| compound | case | functional | remark | result |
|---|---|---|---|---|
| non-crystalline RuO2 skin on Ru(0001) carrying 3.8 OH groups per nm² (native oxide of ruthenium, modelled) | reaction O-H* + Ru(acac)3 → O-Ru(acac)2* + Hacac (Ru(acac)3 = tris(acetylacetonato)ruthenium), 1.57 nm² cell | optB88-vdW//r²SCAN+rVV10 | not checked against measurements; its electronic state is in doubt; one patch of a glass that a learned potential made | ΔE, separated reactants → adsorbed products -1.63 eV; reaction energy from the separated reactants to the separated products -0.16 eV; net reaction energy with reactants and products at infinite separation and the surface annealed -1.21 eV; by-product desorption energy 1.47 eV |
| pristine W(110) | reaction CoCp2 → C10H9Co* + H* (by C-H scission; CoCp2 = bis(cyclopentadienyl)cobalt), 1.13 nm² cell | RPBE//r²SCAN+rVV10 | not checked against measurements | ΔE, separated reactants → adsorbed products -2.23 eV |
| bare Cu(111) | reaction Co(CO)3(NO) → Co(CO)2(NO)* + CO* at a full inhibitor layer of aniline (bound by aniline → C6H6N* + ½ H2; 5.4 per nm²), less one molecule per cell,, 1.48 nm² cell | optB88-vdW//r²SCAN+rVV10 | not checked against measurements | ΔE, separated reactants → adsorbed products 1.25 eV |
| (-111) facet of monoclinic HfO2 bearing 2.3 terminal and 2.3 bridging hydroxyl (OH) groups per square nanometer | reaction O-H* + MoF6 → O-MoF5* + HF (with that O pulled off the surface), 1.31 nm² cell | r²SCAN+rVV10 | not checked against measurements | reaction energy from the separated reactants to the separated products -2.78 eV |
| native oxide of Co metal (wurtzite CoO(0001) model, 5.7 bridging OH groups per nm²) | reaction Ru(tmm)(CO)3 → Ru(tmm)(CO)2* + CO (Ru(tmm)(CO)3 = tricarbonyl(trimethylenemethane)ruthenium) at a full inhibitor layer of aniline (bound by aniline + OH* → C6H6N* + H2O; 3.6 per nm²), less one molecule per cell,, 1.40 nm² cell | HSE06-D3(BJ)//r²SCAN+rVV10 | not checked against measurements; other bonds change too | ΔE, separated reactants → adsorbed products 0.94 eV; reaction energy from the separated reactants to the separated products 0.57 eV |
| α-cristobalite SiO2(101) surface with 4.9 NH2 groups per nm² | reaction Mo(CO)6 → Mo(CO)5* + CO, 1.63 nm² cell | optB88-vdW//r²SCAN+rVV10 | not checked against measurements; the slab has a lower form; the surface is metastable, as it has a lower form | ΔE, separated reactants → adsorbed products -0.22 eV; reaction energy from the separated reactants to the separated products -0.10 eV; by-product desorption energy 0.12 eV |
| bare Mo(110) | reaction AlCl3 → AlCl3* (between the inhibitors) at a full inhibitor layer of butanethiol (bound by BuSH → C4H9S* + ½ H2; 5.9 per nm²), less one molecule per cell,, 1.54 nm² cell | r²SCAN+rVV10 | not checked against measurements | ΔE, separated reactants → adsorbed products -2.11 eV |
| bare TiN(100) | reaction C4H12NSi* → CH3* + C3H9NSi* at a full inhibitor layer of bis(dimethylamino)dimethylsilane (bound by SiMe2(NMe2)2 → SiC4H12N* + C2H6N*; 1.1 per nm²), 1.78 nm² cell | optB88-vdW//r²SCAN+rVV10 | r2SCAN+rVV10 missed its lab check on layers' densities and losses; the products may lie far above their lowest places | E_rxn, adsorbed final state 1.44 eV |